When LiHgTl3Sb4 (space group P-43m, #215) is calculated with r²SCAN+rVV10, the D_calc is 7.36 g/cm3, the signed distance to the hull of all other phases (positive above) is 127 meV per atom, the atomisation energy per atom is 2.27 eV per atom and the electronic density of states at the Fermi level N(EF) is 0.08 per eV per atom.
When In4As2Se3 (space group P21) is calculated with r²SCAN+rVV10, the magnetic moment per atom is 0.00 Bohr magnetons per atom.
When CrB2 (space group R-3m, #166) is calculated with PBEsol, quasi-harmonic to first order, the αL (directional mean, 300 K, PBEsol) is 5.1 ×10⁻⁶ K⁻¹, the mean linear CTE (300–1000 K, PBEsol) is 7.1 ×10⁻⁶ K⁻¹, the PBEsol Grüneisen parameter γ at 300 K is 1.34 and the thermal pressure coefficient αK_T at 300 K (PBEsol) is 4.39 MPa/K. Measurements on CrB2 (P6/mmm) find a linear thermal expansion coefficient of 11 10⁻⁶/K (273 to 1473 K).
We ran r²SCAN+rVV10 on Ru2SiO7 (space group C2/c) and found that its formation energy per atom is -1.59 eV per atom.